{"formula": "bare Ru(0001)", "case": "reaction Ru(EtCp)2 → C14H17Ru* + H* (by C-H scission; Ru(EtCp)2 = bis(ethylcyclopentadienyl)ruthenium) at a full inhibitor layer of ethanethiol (bound by EtSH → C2H5S* + ½ H2; 6.3 per nm²), 1.57 nm² cell", "xc": "optB88-vdW//r2SCAN+rVV10", "remark": "not checked against measurements; a higher saddle may lie on the way; an unconfirmed saddle", "apparent barrier (transition state vs. separated reactants) [eV]": 2.15, "activation barrier relative to the adsorbed state [eV]": 3.02, "shift of the transition-state energy by the inhibitor, inhibited less uninhibited surface, each at its best site [eV]": 3.83}
{"formula": "polar o-phase of HfO2 (Pca2₁)", "case": "(001) layer, +1% biaxial strain, lowest polarization-inversion path found with no constraint on the path, 32 formula units", "xc": "HSE06 on r2SCAN+rVV10 geometries", "remark": "not checked against measurements", "energy barrier for polarization reversal [meV per formula unit]": 43.4}
{"formula": "gas-phase reaction WO2I2 → WOI2 + O", "xc": "a collision-limit estimate on r2SCAN-D4//PBE0-D3(BJ) with Lindemann falloff", "remark": "not checked against measurements", "common logarithm of an upper bound to k in s⁻¹ at 300 °C, N2 bath gas at 100 Pa": -45.3}
{"formula": "the Σ51 (1 1 10)[1-10] symmetric tilt grain boundary in bcc W", "xc": "RPBE", "remark": "not checked against measurements", "work of separation (W_sep) [J/m^2]": 5.38}
{"formula": "an adlayer of atomic Al on Al-terminated NiAl(100)", "case": "1.0 nm² cell", "xc": "r2SCAN+rVV10//rev-vdW-DF2", "remark": "not checked against measurements", "average formation energy per adsorbate with respect to solid Al, 16.1 adsorbates/nm² [eV]": -0.12}
{"formula": "a-Si3N4 slab terminated by NH2 (4.3 nm⁻²) and NH (4.3 nm⁻²)", "case": "reaction N-H* + WOCl4 → N-WCl4(OH)*, slab cell with a surface area of 1.16 nm²", "xc": "ωB97M-V//r2SCAN+rVV10", "remark": "r2SCAN+rVV10 missed its lab check on barriers; includes a surface proton's move; its edge-sharing tetrahedra may be unusually reactive; one patch of a glass that a learned potential made; other bonds change too; the slab has a lower form", "activation barrier relative to the adsorbed state [eV]": 1.47}
{"formula": "RuAl(110)/WC-type TaN(0001) CSL heterointerface (Ta-terminated TaN) with interstitial O", "case": "solute coverage 1 atom per 1.51 nm², 6:10 coincidence cell, 24.7° rotation, TaN strained 1.6% and -0.5%", "xc": "r²SCAN", "remark": "not checked against measurements; an idealized interface, with no sites tried inside the TaN; its electronic state is unsure; the host has moments that may be an artifact; the conductor would break within itself first", "ΔE_FS of an interstitial solute, bulk RuAl site to RuAl fracture surface (negative if bound) [eV]": -2.30}
{"formula": "Ta2O5 in non-crystalline form", "case": "reaction Ta-O + NH3 → Ta-NH2 + H-O of one molecule with one Ta-O bond, pre-reaction complex at one 2.04 Å bond chosen for a low-energy transition state, attacked Ta bonded to 6 O, leaving O bonded to 2 Ta, Ta–O–Ta angle 110°", "xc": "r2SCAN+rVV10", "remark": "a learned potential made the glass; other bonds change too", "Bader atomic charge Q of the attacked tantalum centre [e]": 2.98, "QTAIM charge of the leaving O atom [e]": -1.17, "Bader charge of the molecule-derived N [e]": -1.28, "transferred-H Bader charge [e]": 0.42}
{"formula": "H-terminated Si(001)-(2×1) stepped surface whose SB step edges are rebonded", "case": "reaction GeH2(g) + H* → GeH3* (insertion in a surface bond) at a surface Si atom that is rebonded to a step, lateral cell area of 4.73 nm²", "xc": "RPBE//r2SCAN+rVV10", "remark": "not checked against measurements", "adsorption energy before reaction, E(adsorbed) − E(separated) [eV]": -0.38, "reaction energy from separated reactants to product [eV]": -1.67}
{"formula": "a-InZnO (In:Zn = 1:2)", "case": "Zn atom (bonded to 4 O at 1.93 to 2.11 Å), undefected host, quenched structure no. 2", "xc": "HSE06 on r2SCAN geometries", "remark": "such values missed their lab check; a learned potential made the glass", "nuclear quadrupole coupling constant C_Q of ⁶⁷Zn [MHz]": 16.9}
{"formula": "monoclinic zirconium dioxide", "sg": "P2_1/c", "case": "Hg on the Zr site, overall spin moment 1 μB when the defect charge is +1, 0 μB when it is 0, metastable arrangement when it is +1", "xc": "HSE06", "remark": "such values missed their lab check", "photoluminescence linewidth at 0 K for recombination of a conduction-band electron with the defect in charge state +1 [eV]": 0.51}
{"formula": "amorphous indium gallium zinc oxide with an atomic ratio of In:Ga:Zn = 2:3:1", "case": "Ga atom (with a share of the trapped electrons; neighbours O at 1.86, 1.92 and 1.94 Å; nearest metal In at 2.70 Å; 3.41 Å from the defect) at interstitial H (charge -1; as a hydroxyl; nearest metals Zn at 2.5 Å, Ga at 2.6 Å, In at 2.8 Å, In at 2.9 Å and In at 3.0 Å)", "xc": "r²SCAN", "remark": "such values missed their lab check; a learned potential made the glass; metals trap two of the electrons, and in HSE06 such forms are almost never as stable as charge +1; includes a lasting rearrangement of the glass", "gallium-71 quadrupolar coupling C_Q [MHz]": -17.6, "electric-field-gradient (EFG) asymmetry η": 0.17}
{"formula": "the gas-phase dissociation MnI(CO) → Mn(CO) + I", "xc": "r2SCAN-D4//ωB97X-D3(BJ)", "remark": "not checked against measurements; a ligand is only loosely held, with no true bond", "BDE at 0 K [eV]": 3.78}
{"formula": "gaseous GeH2(SiH3)⁺", "case": "singlet, cation of: dihydrido(silyl)germanium", "xc": "ωB97X-D3(BJ)", "central atom–ligand distance d(Ge–H) [angstrom]": 1.528, "internuclear separation R(Ge–Si) [angstrom]": 2.398, "∠H–Ge–H [degrees]": 112, "angle between the Ge–H and Ge–Si bonds [degrees]": 124}
{"formula": "Rh(CH2CHCH2) on Rh(211)", "xc": "rev-vdW-DF2", "remark": "this method missed its lab check", "formation energy E_f with respect to solid rhodium and gaseous CH4 and H2 [eV]": 1.78}
{"formula": "amorphous In-Ga-Zn oxide (In:Ga:Zn = 1:3:2)", "case": "O atom (bonded to 3 In and 1 Zn; 3.13 Å from the defect) at an O vacancy holding one H (charge -1; as H on metal; the missing O was bonded to 1 In and 2 Ga; nearest metals Ga at 1.5 Å, Ga at 1.7 Å, In at 2.7 Å, Zn at 3.1 Å and In at 3.5 Å)", "xc": "r²SCAN", "remark": "not checked against measurements; a learned potential made the glass; metals trap two of the electrons, and in HSE06 such forms are almost never as stable as charge +1; without the cell's charged background, about 0.2 eV higher per unit of positive charge; with the core hole its sign may differ", "initial-state oxygen 1s core-electron binding energy minus its mean value in the film without defects [eV]": -0.49, "change in the atom's initial-state O 1s binding energy on introducing the defect [eV]": -0.38}
{"formula": "Os (osmium)", "sg": "P6_3/mmc", "case": "freestanding nanowire (growth direction [0001], diameter 0.46 nm), 5 atoms in one repeat length", "xc": "RPBE on rescaled r2SCAN geometries", "remark": "not checked against measurements; the relaxation wasn't fully converged", "energy per atom relative to the bulk crystal at 0 K [eV/atom]": 2.662, "effective surface energy γ_eff at 0 K (excess energy per nominal area) [J/m^2]": 3.40}
{"formula": "L12 Al3Sc", "sg": "Pm-3m", "case": "Ag on Sc's site", "xc": "r²SCAN", "remark": "not checked against measurements", "relaxation volume ΔV_rel [Å3]": 0.3, "slope of the defect formation energy versus biaxial strain in the (001) plane (tensile positive) [meV/%]": -3, "strain derivative of the defect formation energy under uniaxial tension along [100] [meV/%]": -1}
{"formula": "MeOH adsorbed on hydroxylated α-Al2O3(0001), with 15.3 bridging OH per nm²", "case": "adsorbed as the whole molecule, 0.73 per square nanometre", "xc": "r2SCAN+rVV10", "net Bader charge of the adsorbate [e]": -0.03, "VL shift upon adsorption [eV]": 0.16}
{"formula": "a-InZnO (In:Zn = 2:1)", "case": "H atom (neighbours In at 1.88 Å (which has 4 O), In at 2.00 Å (5 O); nearest O at 2.78 and 2.88 Å) at an O vacancy holding one H (charge +1; as H on metal; the missing O was bonded to 3 In; nearest metals In at 2.0 Å, In at 2.1 Å, In at 2.8 Å, In at 3.3 Å and In at 3.7 Å)", "xc": "LAK on r2SCAN geometries", "remark": "such values missed their lab check, which had only other elements; a learned potential made the glass", "²H quadrupolar coupling constant (C_Q) [MHz]": 0.069, "electric-field-gradient (EFG) asymmetry η": 0.03}
{"formula": "gaseous Hf(NMe2)2(NEtMe)", "case": "name: bis(dimethylamido)(ethylmethylamido)hafnium", "xc": "ωB97X-D3(BJ)", "zero-point energy [eV]": 7.459}
{"formula": "sinoite (disilicon dinitride oxide)", "case": "Zn on the Si site, overall spin moment 2 μB when the defect charge is 0, 1 μB when it is -1, metastable arrangement when it is -1", "xc": "HSE06", "remark": "the carrier changes its orbital on the way; from an extrapolated curve; such barriers missed their lab check, and real ones can be far lower", "classical barrier to hole trapping by the defect in charge state -1, from configuration-coordinate curves [eV]": 0.09}
{"formula": "bixbyite In2O3", "sg": "Ia-3", "case": "Be on In's site, charge -1, on the In site with 6 O at 2.13 to 2.23 Å, atom: In with 6 O at 2.09 to 2.23 Å, 4.1 Å from the defect", "xc": "HSE06 ΔSCF on r2SCAN geometries", "remark": "such values missed their lab check, which had only other elements", "In 3d BE shift referenced to the same crystallographic site in the pristine host [eV]": -0.73, "In 3d core-level binding energy shift relative to the average over In sites in the perfect crystal [eV]": -0.78}
{"formula": "clean TiN(100)", "case": "reaction Hf(NMe2)4 → C8H23HfN4* + H* (by C-H scission, on the surface's metal atoms; Hf(NMe2)4 = tetrakis(dimethylamido)hafnium) at a full inhibitor layer of butylphosphonic acid (bound by BuPO3H2 → PC4H10O3* + ½ H2; 5.6 per nm²), cell footprint 1.78 nm², gas pressure set to 10 Pa", "xc": "transition-state theory on optB88-vdW//r2SCAN+rVV10", "remark": "not checked against measurements; a surface atom is drawn up, over an unknown barrier; from a constrained structure, not a true saddle; its electronic state is in doubt; with estimated vibrations", "log10 of the surface reaction rate constant relative to the adsorbed state, k in s⁻¹, T = 250 °C": -83.8}
{"formula": "AuCl(PH3)⁺ → Cl⁺ + Au(PH3) in the gas phase", "xc": "ωB97M-V//ωB97X-D3(BJ)", "remark": "not checked against measurements", "dissociation energy at 0 K [eV]": 7.99}
{"formula": "reaction Al(CH3CH(CH2)CH3)(N(CH3)2)* → Al(CH3CH(CH2)CH3)* + N(CH3)2* on Al-terminated Al3Ta(110)", "xc": "optB88-vdW//rev-vdW-DF2", "remark": "this method puts whole depositions too far uphill", "reaction energy at infinite separation of the adsorbed species [eV]": 0.54}
{"formula": "amorphous indium gallium zinc oxide with an atomic ratio of In:Ga:Zn = 1:1:2", "case": "Zn atom (bonded to 4 O; 3.77 Å from the defect) at interstitial H (charge -1; as H on metal; nearest metals Zn at 1.7 Å, In at 1.9 Å, Zn at 3.2 Å, Ga at 3.3 Å and Ga at 3.3 Å)", "xc": "LAK on r2SCAN geometries", "remark": "such values missed their lab check; a learned potential made the glass; usually not the lowest form at this charge", "nuclear quadrupole coupling constant C_Q of ⁶⁷Zn [MHz]": -24.0}
{"formula": "COH on Co(0001)", "xc": "RPBE//rev-vdW-DF2", "remark": "the same calculation in rev-vdW-DF2 missed its lab check", "E_form (ref. CH4(g), H2O(g), H2(g)) [eV]": 2.01}
{"formula": "amorphous indium gallium zinc oxide with an atomic ratio of In:Ga:Zn = 5:1:6", "case": "O atom (of those within 4 Å) whose 1s level changes most at an O vacancy (charge 0)", "xc": "HSE06 ΔSCF on r2SCAN geometries", "remark": "not checked against measurements; a learned potential made the glass; some sites may ionize in a larger cell; some sites include a lasting rearrangement of the glass", "O 1s core-level shift (CLS) averaged over 15 sites and referenced to the mean O binding energy in the defect-free film [eV]": 0.07, "minimum ΔE_B(O 1s) over 15 sites, referenced to the mean for O in the defect-free film [eV]": -1.34, "O 1s core-level binding energy shift relative to the O average in the defect-free film (maximum over 15 sites) [eV]": 0.91, "1σ of the O 1s CLS (N = 15 sites) [eV]": 0.53}
{"formula": "amorphous In-Ga-Zn oxide (In:Ga:Zn = 2:2:1)", "case": "O atom (bonded to 3 In and 1 Zn at 2.00 to 2.37 Å), defect-free, quenched sample 7", "xc": "LAK on r2SCAN geometries", "remark": "such values missed their lab check; a learned potential made the glass", "¹⁷O quadrupolar coupling constant C_Q [MHz]": -1.49}
{"formula": "dehydrated amorphous SiO2 surface exposing strained silicon atoms and bearing 1.4 free OH groups per square nanometer", "case": "surface O atom (bonded to Si, and to Zr of the adsorbate; 0.8 Å below the adsorbate-free surface's top heavy atom) beside reacted ZrCl4 (split into Cl3Zr (on O) and Cl (on Si)), surface coverage 0.69 nm⁻²", "xc": "r2SCAN on r2SCAN+rVV10 geometries", "remark": "one small patch, and a learned potential made the glass; the surface is metastable, as it has a lower form; other products may be lower", "ground-state QTAIM charge of O [e]": -1.40, "Bader charge on O in the core-hole state, including the charge of the hole [e]": -0.82}
{"formula": "pseudomorphic Os on Zr(0001)", "case": "1 monolayer", "xc": "r2SCAN+rVV10", "remark": "the slab's magnetism may be an artefact", "work function (WF) [eV]": 4.26, "minimum first-layer–substrate Zr distance [angstrom]": 2.57, "magnitude of the topmost atomic layer's Hirshfeld magnetic moment per atom (spin only) [μB]": 0.00, "d-band center of the top layer relative to the Fermi level [eV]": -0.95}